Calculations on a (110)-oriented surface of NaLiSiH6 in F-43m (7.5 Å film) with PBE+D3(BJ) (remark: doubtful: it includes the strain energy of another functional's geometry) yield a surface energy γ of 0.54 J/m^2.

Calculations on neutral V_Ge in ordered Sn0.125Si0.375Ge0.5 in P-43m (32-atom cell, from the pure elements) with PBEsol (remark: doubtful: it includes the strain energy of another functional's geometry) yield a formation energy E_f of 1.68 eV.

Calculations on SrCaSbI in P4/mmm with PET-MAD-S 1.6+D3(BJ) (machine-learned potential) yield an atomic volume of 35.1 A^3/atom.

Calculations on Ba2CuO3 in Immm with r2SCAN yield a calculated E_gap of 0.00 eV.

With PBE, we obtain for a (101)-oriented surface of CsMn2P2 in I4/mmm (11.1 Å film) a net magnetization of 0.91 Bohr magnetons per atom.

With PBEsol, we obtain for Mg2Be4PN3 in Cm a mean N–neighbor distance (4 nearest neighbors) of 1.805 Å and a mean P–neighbor distance (4 nearest neighbors) of 2.122 Å.

Calculations on neutral V_O (10-fold site) in ordered Hf0.75Zr0.25O2 in I-42m (24-atom cell) with AM05 yield a calculated largest eigenvalue gap in the neighborhood of the Fermi level of 2.512 eV and a calculated E_LUMO − E_HOMO of 0.941 eV.

Calculations on the (100) surface of tetragonal WO3 in P4/ncc (10.5 Å film) with r2SCAN yield an ionization energy of 8.99 eV.

With PBEsol, we obtain for LiSbO3 in R-3 a formation energy from the elements of -1.78 eV/atom.

Calculations on a (100)-oriented surface of ordered Ge0.5Si0.5O2 in Cmmm (9.2 Å film) with PW91 yield a conduction band minimum below the vacuum level of 5.52 eV.

Calculations on neutral Cu_Se in Cu3Se2 in Cm (30-atom cell, Cu-rich) with PBEsol yield a formation energy E_f of 1.70 eV.

Calculations on GaSb with PBE yield an arithmetic mean of the Voigt and Reuss shear moduli of 28.82 GPa, a VRH Young's modulus of 71.29 GPa, an elastic modulus C11 of 72.92 GPa, an elastic modulus C12 of 31.27 GPa, an elastic modulus C44 of 35.83 GPa and an isotropic aggregate V_P of 3.972 km/s. Experiment gives it a shear modulus of 35.4 GPa (zincblende, isotropic polycrystal average), a Young's modulus of 76 GPa (cubic, 298 K), a C11 of 88.39 GPa (single crystal, 298 K), a C12 of 40.33 GPa (single crystal, 293 K, ultrasonic), a C44 of 43.2 GPa (ZnS type, single crystal, adiabatic) and a longitudinal speed of sound of 4.3 km/s.

With PET-MAD-S 1.6 (machine-learned potential), we obtain for Al6P5N in P31m an arithmetic mean of the Voigt and Reuss shear moduli of 56.11 GPa, a VRH Young's modulus of 140.9 GPa, an elastic modulus C11 of 176.5 GPa, an elastic modulus C12 of 63.98 GPa, an elastic modulus C13 of 45.21 GPa and an elastic modulus C33 of 203.8 GPa.

Calculations on a (001) film of CoFe (about 8 Å thick ({110} on the underlying cubic axes)) with PBEsol yield a DOS near E_F (about ±0.2 eV) of 0.810 states/eV per atom, a DOS spin polarization near E_F of -58.03 % and a largest atomic spin magnetic moment of 2.824 μB.

With PBEsol, we obtain for TaNb2N3 in Cm an a-axis length of 7.649 Å, a b lattice parameter of 2.930 Å, a lattice parameter c of 5.826 Å, a D_calc of 10.64 g/cm^3, an average distance from each atom to its closest neighbor of 2.209 Å and a lattice parameter β (conventional cell) of 102.2 °.

Calculations on a sheet of Sn2S3Se in Cm (3 layers) with r2SCAN+D3(BJ) yield a cleaving energy of 0.30 J/m^2.